Calculated properties

With r2SCAN+D3(BJ), we obtain for P substituting for S (site 4 of 7) in NbW3S7Te (P3m1) (1 in 21) an energy of substitution of 1.71 eV.